Calculated properties

PBEsol predicts that the band of the antisymmetric Si-O stretch of OH bonded to Si (mixed with the bend of OH bonded to Si; one mode per cell) at the reacting site before the step O-H* + (O)2Hf(C5H5)(NMe2)* → (O)3Hf(C5H5)* + HNMe2 (earlier: HfCp(NMe2)3 binds at O-H and loses NMe2 as HNMe2, then the grafted group loses NMe2 as HNMe2 to another O-H) on OH-terminated amorphous SiO₂ (4.1 OH nm⁻²) (A_cell = 1.5 nm²) (remark: such values missed their lab check in r2SCAN+rVV10; one small patch, and a learned potential made the glass) has a harmonic frequency ω of 1031 cm⁻¹.
HSE06 predicts that Pd substituting for Sn in rutile tin dioxide (charge -1, spin 1/2, about C2h symmetry, nucleus: Sn with 6 O at 2.00 to 2.08 Å, 3.19 Å from the atom with the most spin, mean of 2 alike) (remark: the isotropic part lacks core polarization) has a principal ¹¹⁹Sn hyperfine coupling constant of smallest magnitude of 80.7 MHz, a ¹¹⁹Sn hyperfine A-tensor eigenvalue with the second-largest absolute value of 97.8 MHz and a tin-119 hyperfine tensor eigenvalue with the largest absolute value of 97.8 MHz.
r²SCAN with HSE06 band edges gives Ag substituting for Pb in tetragonal perovskite PTO (remark: this method missed its lab check) a highest stable charge q of 1 e and a minimum stable charge state of -1 e.
DD-r²SCAN gives La substituting for Zr in HZO (Pc, #7) (M_tot = 1 μ_B at q = 0, M_tot = 0 μ_B at q = -1) (remark: the same atoms are lower as another defect; the host also self-traps holes; such values missed their lab check) a vertical photoionization energy for hole emission from charge state 0 of 2.72 eV.
HSE06 ΔSCF predicts that an In atom (bonded to 5 O at 2.11 to 2.25 Å; 2.4 Å from the defect's centre; 0.1 Å into the amorphous In3GaZn2O8 from the interface) at an O vacancy (charge +2; 0.7 Å into the amorphous In3GaZn2O8 from the interface) in a stack of all-amorphous HfO₂-on-In₃GaZn₂O₈ stack (remark: atoms' shifts narrowly missed their lab check; one small model of the interface; not converged with the cell's size) has an In 3d binding energy shift relative to the average inside the defect-free amorphous In₃GaZn₂O₈ of 1.09 eV.
r²SCAN+rVV10 predicts that a single Co adatom on monolayer h-BN under 3% of biaxial tension has a minimum adatom–B distance at the TS of the lowest-barrier hop of 2.11 angstrom, a vertical distance above the clean surface's outermost atom at the saddle of the minimum-barrier hop of 2.08 angstrom, a net Bader charge at the saddle point of the lowest-energy hopping path of 0.12 e and a magnitude of the adatom's Hirshfeld spin moment at the transition state of the lowest-barrier hop of 2.82 μB.
DD-PBE0 predicts that the F dopant at the O site of amorphous In-Zn-O with cation ratio In:Zn = 5:1 (first shell of the O site before the defect is introduced: Zn at 2.07 Å, In at 2.16, 2.19 and 2.33 Å) (remark: a learned potential made the glass; not checked against measurements; one site in one model; includes a lasting rearrangement of the glass) has a Fermi level, counted upwards from the conduction band minimum, at which the ion takes two electrons and parts into a neutral O vacancy and a distant ion (charge +1) of 1.18 eV.
PW6B95-D3(BJ)//ωB97X-D3(BJ) gives gas-phase protolytic ligand exchange between In(CH₃)₃ and (CH₃)₃CNH₂ forming In((CH₃)₃CNH)(CH₃)₂ and CH₄ (remark: the same calculation in ωB97M-V missed its lab check on activation energies) an enthalpy barrier at 298 K with respect to the free reactants on the singlet potential energy surface of 65.5 kJ mol⁻¹.
r²SCAN+rVV10//rev-vdW-DF2 predicts that dissociation of adsorbed CH₃OH into adsorbed CH₃ and OH on the Al-terminated (110) surface of D0₂₃ ZrAl₃ (remark: not checked against measurements) has a reaction energy E_rxn, non-interacting separate adsorbates of -1.89 eV.
PBEsol gives the band of the Si-N stretch of NH2 bonded to Hf and Si (mixed with the wag of NH2 bonded to Si; 2 modes per cell) at the reacting site after the step N-H* + Hf(NMe2)4 → N-Hf(NMe2)3* + HNMe2 on β-Si3N4(10-10) with 4.5 NH2 and 4.5 NH per nm² (1.3 nm² cell) (remark: such values missed their lab check in r2SCAN+rVV10; the product may have lower forms) an intensity-weighted harmonic frequency ΣI_iω_i/ΣI_i of 745 cm⁻¹.
rev-vdW-DF2//r²SCAN+rVV10 gives the etch step (*C)2CH2 + H(g) → (*C)CH3 + *C• (H• breaking the C-C back bond; once the site has reacted with 1 H2) on dimerized diamond(100)-(2×1) surface with a full monolayer of H, one per dimer atom (A = 1.01 nm² per surface cell) (remark: not checked against measurements) a pre-reaction adsorption energy, negative for a bound state of -0.10 eV and a reaction energy ΔE_r from the isolated reactants to the product of -0.04 eV.
LAK on r²SCAN geometries gives Nb_Zn-doped MgZnO₂ (Pmc2_1, 3.12% of Zn sites, 6.6×10^20 cm^-3) (ordered alloy, neutral dopants in a periodic supercell, undoped r2SCAN lattice parameters, without SOC) (remark: not checked against measurements) a calculated forbidden energy gap of the dopant-free host of 2.854 eV.
r²SCAN predicts that a Zn atom (bonded to 5 O; 2.86 Å from the defect) at interstitial H (charge +1; as a hydroxyl; nearest metals Ga at 2.5 Å, Zn at 2.6 Å, Zn at 2.9 Å, Zn at 2.9 Å and Zn at 3.0 Å) in amorphous Ga-Zn oxide (Ga:Zn = 1:5) (remark: not checked against measurements; a learned potential made the glass; without the cell's charged background, about 0.2 eV higher per unit of positive charge; with the core hole its sign may differ) has a ΔE_B(Zn 1s, initial state) with respect to the pristine-film Zn average of 0.44 eV and an initial-state ΔBE(Zn 1s) vs. the same atom without the defect of 0.27 eV.
DD-r²SCAN predicts that the N–P complex (N_{O}–P_{Si}) in hafnon (hafnium silicate) (charge-state-specific ground-state geometry) (remark: not checked against measurements) has a (+/0) level relative to the valence band maximum of 2.53 eV, a pressure coefficient of ε(+1/0) − E_V of -6 meV/GPa and a shift per unit pressure of the (+1/0) trap depth measured from the conduction band edge, E_C − E_T of 31 meV/GPa.
r²SCAN predicts that Zr-doped wurtzite ZnO with Zr on 2.08% of cation sites and charge-compensating vacancies on 2.08% of cation sites (fully relaxed, single Zn₄₆ZrO₄₈ SQS, single domain) (remark: the same calculation in r2SCAN+rVV10 missed its lab check) has a d33 of 13.6 pm/V, a d31 of -6.3 pm/V, a d15 of -12.1 pm/V and a thin-film piezoelectric coefficient d33,f along c, substrate-clamped of 6.97 pm/V.
HISS gives an O-vacancy–H complex near the interface of Hf₀.₅Zr₀.₅O₂ on SiO₂ on Si(001) (first SiO₂/Hf₀.₅Zr₀.₅O₂ interface (no. 2), 0.1 Å into the amorphous Hf₀.₅Zr₀.₅O₂) (remark: one site in one model; shallow levels aren't counted; the passivant doesn't stay bonded at the defect; includes a wider rearrangement of the stack; its depth differs with its charge) a most stable defect charge state with the Fermi energy at the top of the silicon valence band of 3 e and a stable charge state at the Si CBM of 1 e.
one-shot HSE06 on r²SCAN+rVV10 orbitals and geometries predicts that I41/amd TiO₂ (anatase) as a freestanding (101) slab 6 cation layers thick (bare 2×1 supercell of 39 Å² with 1 Ce substituting for Ti, dopants in cation layer 2 from the surface) (remark: not checked against measurements) has a solution energy (taking up fluorite CeO2 and giving off rutile TiO2) of 1.786 eV per Ce.
harmonic transition-state theory on r²SCAN+rVV10//rev-vdW-DF2 gives the reaction TiCpCl3* → TiCl3* + (Cp)* on Al-terminated Al3Ti(110) precovered with 7.1 CH3 per nm² (lateral cell area: 1.4 nm²) (remark: the same calculation in rev-vdW-DF2 missed its lab check on clean surfaces' barriers; an adsorbed state may be short-lived; the layer has a lower arrangement that the search missed; the program warned about an electronic state; the layer rearranges into a lower form than its reference; the search may have missed a lower arrangement of the layer; the layer is metastable; only an estimate, as no saddle converged; may be too fast, as any rise to the separated fragments isn't counted) a decadic logarithm of the forward rate coefficient in s⁻¹ at 200 °C of -23.5, a decadic logarithm of the forward rate coefficient in s⁻¹ at 300 °C of -17.1 and a decadic logarithm of the forward rate coefficient in s⁻¹ at 400 °C of -12.6.
r²SCAN gives an extra Rh atom in amorphous SiO₂ with one OH group per six Si (E_F at midgap) (remark: not checked against measurements; the glass is a bond-switching model) a minimum-energy charge state q of 1 e.
r²SCAN predicts that near-interface oxygen vacancy in a-ZrO₂/a-Al₂O₃ (a-Al₂O₃ side, 5.2 Å from interface 1, site with 3 Al nearest neighbors) (remark: one site in one model; a metastable level in HSE06; a nearby site is lower; a lower state of another sort isn't counted; a lower structure may be missing; the same calculation in HSE06 missed its lab check) has a Fermi level above the amorphous ZrO₂ VBM at which charge states +2 and +1 have equal formation energy of 1.92 eV.
a mean-field microkinetic model on optB88-vdW//rev-vdW-DF2 (worse than guessing on published processes) predicts that thermal ALD of Ni2Al3 on Al-terminated Ni2Al3(10-11) from Ni(tmeda)Cl2, then Al(N(CH3)2)3, then H2 (doses: 10 Pa for 2 s then 100 Pa for 10 s then 100 Pa for 10 s, with 5 s purges, tmeda: tetramethylethylenediamine) (remark: this model missed its lab check; the precursor already loosens a ligand as it lands; the model has no sink for the precursor's carbon, so any that stays limits growth; no growth of Ni2Al3, with solid AlN favoured; that may be false, as this functional puts deposition too far uphill) has a net Al deposition per ALD cycle at 100 °C of 0.00 atoms/nm² and a net Ni deposition per ALD cycle at 100 °C of 0.0054 atoms/nm².
RPBE predicts that the C–vacancy complex (Cᵢ–v_{Rh}) in rhodium silicide (P2₁3, #198) (in a hole beside the vacant site) (remark: not checked against measurements) has a formation energy relative to the most stable C site in the extreme Rh-rich limit, where a native defect has zero formation energy of 2.32 eV, a formation energy relative to the most stable C site in the extreme Si-rich limit, where a native defect has zero formation energy of 0.00 eV and an E_f − E_f,min for C sites at mid-range chemical potentials of 0.58 eV.
r²SCAN predicts that one additional F atom incorporated in an amorphous W₂C matrix (in one cell, at the most stable site, with nearby atoms W 2.21, W 2.25, W 2.39, C 2.50, W 2.62, W 2.79 Å away) (remark: a most stable site has a host atom moved to another place, and a lower one may have been missed; a learned potential made the glass) has a QTAIM charge on F of -0.81 e, a partial atomic volume Ω_F (rough estimate) of 8.7 Å³ and a largest shift in a host atom's position (one carbon atom) of 2.18 angstrom.
HSE06 ΔSCF on r²SCAN+rVV10 geometries gives a surface Hf atom (bonded to 6 O, and to Si of the adsorbate; 1.5 Å below the adsorbate-free surface's top heavy atom) beside intact adsorbed SiH2 on hydroxylated monoclinic HfO2(-111), with 2.3 terminal OH and 2.3 bridging OH per nm² (coverage 0.76 per nm²) (remark: its lab check passed, but had no case like this; less sure for a transition metal in a compound) a Hf 4f7/2 binding energy shift relative to the substrate peak of -0.41 eV.
PW6B95-D3(BJ)//ωB97X-D3(BJ) gives the gas-phase ligand exchange MoCp(CO)2(NO) + Al(CH3)3 → Mo(CH3)(CO)2(NO) + Al(CH3)2Cp (remark: not checked against measurements) a ΔH_r(T = 298 K) of 224.7 kJ mol⁻¹.
HSE06-D3(BJ) on r²SCAN+rVV10 geometries gives one Br atom on free-standing pristine monolayer 1H-MoS2 (remark: r2SCAN+rVV10 missed the one such barrier measured; bonds of the sheet break open; new bonds form within the sheet; the top may be in a higher spin state; the atom probably desorbs more easily than it passes; partly strain, at r2SCAN+rVV10's lattice constant) an energy barrier for passing through the sheet from the landing site of 8.21 eV.
PBE0-D3(BJ) on r²SCAN+rVV10 geometries predicts that the reaction Si-N + HCl → Si-Cl + H-N of one molecule with one Si-N bond in silicon-rich hydrogenated amorphous silicon nitride (SiN:H) with 13% H (modelled as Si52N56H16) (at one 1.71 Å bond picked as typical, with the attacked Si bonded to 4 N, and the leaving N to 3 Si at angles of 105° and 117° to the bond) (remark: the glass is a bond-switching model; the attacked bond doesn't fully break) has a calculated HOMO–LUMO gap of the transition-state cell at Γ of 3.93 eV and a calculated zone-centre energy gap of the cell at the product geometry of 3.93 eV.
rev-vdW-DF2 predicts that WOCl₄* dissociation into WCl₄* and O* on the Si-terminated (112) surface of tetragonal WSi₂ with 18.5 preadsorbed W atoms per nm² (lateral cell area: 1.24 nm²) (remark: the barrier may be far too high, as the path may not begin at the reactant's lowest pose; the saddle has no imaginary mode on a rigid slab; the layer is metastable; further bonds break past the saddle) has a d(W–O) at the transition state for the bond being cleaved of 2.65 angstrom, a net adsorbate charge at the transition state from Bader analysis of -2.00 e and a ZPE correction to E_a,fwd of -0.01 eV.
r²SCAN+rVV10 with HSE06 band edges + a hydrogenic model with r²SCAN's band mass predicts that Li at an interstitial site in 2H-molybdenum ditelluride (P6₃/mmc, #194) (optimal growth conditions for doping, Li at -1.59 eV on a chemical-potential scale where the pure element is 0) (remark: a lower state may be missing; not checked against measurements) has a charge-state 0 formation energy (E_F at the VB maximum) of 1.46 eV.
ωB97M-V/SMD//B3LYP-D4 with no outer waters predicts that [Ge(C₂O₄)(H₂O)] (solvent: water) (distorted trigonal pyramidal, singlet, ligand bound by 2 carboxyl O; ligand, in any protonation state: oxalate) has a net atomic charge of germanium from intrinsic atomic orbitals of 1.02 e, a Knizia IAO charge on the oxalate ligand of -1.27 e, an IAO-derived charge of the aquo ligand of 0.25 e and an IAO charge on the most positive H of 0.453 e.
r²SCAN predicts that an In atom (neighbours O at 2.08, 2.13, 2.14 and 2.16 Å; H at 1.85 Å; nearest metal In at 3.26 Å; 1.85 Å from the defect) at an O vacancy holding one H (charge +1; as H on metal; the missing O was bonded to 4 In; nearest metals In at 1.9 Å, In at 2.3 Å, In at 2.6 Å, In at 2.8 Å and In at 3.3 Å) in a-In-Ga-O (cation ratio In:Ga = 3:1) (remark: such values missed their lab check, which had only other elements; a learned potential made the glass) has a ¹¹⁵In quadrupolar coupling constant C_Q of 205 MHz and an electric field gradient asymmetry parameter of 0.60.
optB88-vdW//rev-vdW-DF2 gives the reaction RhCl(PF3)2* → Rh(PF3)2* + Cl* on Rh(211) precovered with 7.9 O per nm² (1.78 nm² cell) (remark: the same calculation in rev-vdW-DF2 missed its lab check on clean surfaces' barriers; the surface itself rearranges; the layer rearranges into a higher form than its reference, and a lower one may exist; it may split as it lands; the barrier may be far too high, as the path may not begin at the reactant's lowest pose; the saddle has no imaginary mode on a rigid slab) a reaction barrier measured from the adsorbed reactant of 0.60 eV.